a Ba2GaPdRh(100) slab [P4/nmm, No. 129] (8.9 Å film) was studied in vdW-DF2, where its DOS near E_F (about ±0.2 eV) equals 0.602 states/eV per atom.

Within WC, a neutral Cd vacancy in CdZnS2 [P-4m2] (32-atom cell) (remark: doubtful) is found to have a net spin magnetic moment per cell of 0.437 μB and a maximum site-projected spin moment of 0.065 μB.

Within PET-OMAD-S (machine-learned potential), CY3 [Immm, No. 71] is found to have a bulk modulus B of 52 GPa.

Within r2SCAN+D3(BJ), P_O (site 2 of 3) in CsH3Li2O3 [P21/m, No. 11] (8.33% P) is found to have a net spin magnetic moment per cell of 1 μB and a maximum site-projected spin moment of 0.113 μB.

a MgTi5(11-20) slab [P-6m2, No. 187] (7.3 Å film) was studied in HSE06, where its work function equals 3.44 eV.

Within r2SCAN, a TaTi8(100) slab [I4/mmm, No. 139] (8.7 Å film) is found to have an average nearest-neighbour interatomic distance of 2.808 Å, a distance between the top and bottom atomic planes of the slab of 7.106 Å and a minimum distance between any two atoms of 2.762 Å.

Within r2SCAN+SOC, Vac_La[0] (site 1 of 2) in La3O6Zn [Cmc21, No. 36] (40-atom cell, from the pure elements) (remark: doubtful: it includes the strain energy of another functional's geometry) is found to have an energy of formation of 13.62 eV.

ordered W0.6Mo0.4 [R-3m, No. 166] was studied in PET-MAD-S 1.6 (machine-learned potential), where its volume per atom equals 15.9 Å³/atom.

Within N12, the (110) surface of ScGa2N3 [Cmc21] (9.7 Å film) is found to have a theoretical energy band gap of 2.26 eV.

an Al2Pt3(0001) slab [P63/mmc, No. 194] (13.0 Å film) was studied in HSE12 (remark: doubtful: it includes the strain energy of another functional's geometry), where its E_surf equals 1.19 J/m2.

Vac_In[0] (site 1 of 3) in ordered In0.6Ga0.4N [Cm, No. 8] (30-atom cell) was studied in GAM, where its net spin magnetic moment per cell equals 2.999 μB and its maximum site-projected spin moment equals 0.572 μB.

Within PBEsol, CaCu3Ge4O12 [Im-3, No. 204] is found to have a bulk modulus B of 218 GPa.

Within r2SCAN, Vac_Ba[0] in BaGeMg4Si2 [P4/mmm, No. 123] (32-atom cell) is found to have a DOS near E_F (about ±0.4 eV) of 0.217 states/eV per atom.

Within HSE12, the (110) surface of Cs2AgRhF6 [Fm-3m] (6.2 Å film) is found to have an electron affinity χ of 2.92 eV.

Within HSE06, a PdTiZn2(110) slab [F-43m, No. 216] (8.6 Å film) is found to have a theoretical energy band gap of 0.00 eV.

Within PBEsol, Zn_Ir[0] in Ir2ZnZr [Fm-3m, No. 225] (32-atom cell) is found to have a DOS near E_F (about ±0.4 eV) of 0.259 states/eV per atom.